amorphous mixed oxide of indium, gallium and zinc in the atomic proportions 1:2:1, Ga atom (bonded to 4 O at 1.81 to 1.87 Å) (the lower in coupling of 2 such), defect-free, melt-quenched sample 6 by HSE06 on r2SCAN geometries (remark: such values missed their lab check; a learned potential made the glass) -> quadrupole coupling C_Q of ⁷¹Ga 11.1 MHz
amorphous mixed oxide of indium, gallium and zinc in the atomic proportions 1:4:1, Ga atom (bonded to 4 O; 3.75 Å from the defect) at an O vacancy (charge +2; the missing O was bonded to 2 Ga and 1 Zn; nearest metals Ga at 2.2 Å, Zn at 2.5 Å, Ga at 2.9 Å, Ga at 3.0 Å and Ga at 3.2 Å) by HSE06 on r2SCAN geometries (remark: such values missed their lab check; a learned potential made the glass; includes a lasting rearrangement of the glass) -> quadrupole coupling C_Q of ⁷¹Ga 19.6 MHz
amorphous mixed oxide of indium, gallium and zinc in the atomic proportions 3:2:1, Ga atom (bonded to 4 O; 3.14 Å from the defect) at an O vacancy (charge 0; the missing O was bonded to 1 In and 2 Ga; nearest metals In at 1.7 Å, Ga at 1.8 Å, Ga at 2.6 Å, Ga at 3.1 Å and In at 3.8 Å) by r2SCAN meta-GGA (remark: such values missed their lab check; a learned potential made the glass) -> quadrupole coupling C_Q of ⁷¹Ga 17.2 MHz, field-gradient asymmetry η 0.45
gallium zinc oxide (amorphous, 5 Ga per 1 Zn), Ga atom (bonded to 4 O at 1.81 to 1.85 Å) (the 2nd highest in coupling of 3 such), defect-free, melt-quenched sample 6 by r2SCAN meta-GGA (remark: such values missed their lab check; a learned potential made the glass) -> quadrupole coupling C_Q of ⁷¹Ga -7.4 MHz, field-gradient asymmetry η 0.61
gallium zinc oxide (amorphous, 1 Ga per 1 Zn), Ga atom (bonded to 4 O at 1.81 to 1.87 Å) (the 2nd highest in coupling of 3 such), defect-free, melt-quenched sample 8 by HSE06 on r2SCAN geometries (remark: such values missed their lab check; a learned potential made the glass) -> quadrupole coupling C_Q of ⁷¹Ga 10.5 MHz
indium gallium oxide (amorphous, 1 In per 2 Ga), Ga atom (bonded to 4 O at 1.82 to 1.90 Å), defect-free, melt-quenched sample 3 by HSE06 on r2SCAN geometries (remark: such values missed their lab check; a learned potential made the glass) -> quadrupole coupling C_Q of ⁷¹Ga 11.2 MHz
amorphous In-Ga oxide (In:Ga = 1:5), Ga atom (bonded to 5 O at 1.90 to 1.99 Å), defect-free, quenched sample 6 by r2SCAN meta-GGA (remark: such values missed their lab check; a learned potential made the glass; the sign means little, as η is near 1) -> quadrupole coupling C_Q of ⁷¹Ga -10.5 MHz, field-gradient asymmetry η 0.91
amorphous mixed oxide of indium, gallium and zinc in the atomic proportions 1:1:2, Ga atom (bonded to 4 O; 3.25 Å from the defect) at an O vacancy holding two H (charge 0; as two H on metals; the missing O was bonded to 2 In and 2 Zn; nearest metals Zn at 1.8 Å, In at 2.2 Å, In at 2.4 Å, Zn at 2.6 Å and Ga at 3.3 Å) by r2SCAN meta-GGA (remark: such values missed their lab check; a learned potential made the glass) -> quadrupole coupling C_Q of ⁷¹Ga 15.1 MHz, field-gradient asymmetry η 0.48
gallium zinc oxide (amorphous, 2 Ga per 1 Zn), Ga atom (bonded to 4 O at 1.81 to 1.87 Å) (the higher in coupling of 2 such), defect-free, melt-quenched sample 7 by HSE06 on r2SCAN geometries (remark: such values missed their lab check; a learned potential made the glass) -> quadrupole coupling C_Q of ⁷¹Ga 12.9 MHz
amorphous mixed oxide of indium, gallium and zinc in the atomic proportions 2:3:1, Ga atom (bonded to 5 O at 1.85 to 2.12 Å), defect-free, melt-quenched sample 8 by HSE06 on r2SCAN geometries (remark: such values missed their lab check; a learned potential made the glass) -> quadrupole coupling C_Q of ⁷¹Ga -15.4 MHz
amorphous mixed oxide of indium, gallium and zinc in the atomic proportions 3:1:2, Ga atom (bonded to 4 O; 3.96 Å from the defect) at an O vacancy holding one H (charge +1; as H on metal; the missing O was bonded to 1 In and 2 Zn; nearest metals Zn at 1.9 Å, Zn at 2.0 Å, In at 2.1 Å, In at 3.3 Å and Ga at 3.4 Å) by LAK on r2SCAN geometries (remark: such values missed their lab check; a learned potential made the glass) -> quadrupole coupling C_Q of ⁷¹Ga 15.4 MHz
amorphous Ga2O3, Ga atom (bonded to 5 O at 1.87 to 2.04 Å), defect-free, melt-quenched sample 8 by r2SCAN meta-GGA (remark: such values missed their lab check; a learned potential made the glass; the sign means little, as η is near 1) -> quadrupole coupling C_Q of ⁷¹Ga 8.1 MHz, field-gradient asymmetry η 0.96
gallium zinc oxide (amorphous, 1 Ga per 2 Zn), Ga atom (bonded to 4 O; 3.51 Å from the defect) at interstitial H (charge -1; as a hydroxyl; nearest metals Ga at 2.5 Å, Zn at 2.6 Å, Ga at 2.7 Å, Zn at 2.7 Å and Zn at 2.7 Å) by r2SCAN meta-GGA (remark: such values missed their lab check; a learned potential made the glass; metals trap two of the electrons, and in HSE06 such forms are almost never as stable as charge +1) -> quadrupole coupling C_Q of ⁷¹Ga 10.4 MHz, field-gradient asymmetry η 0.46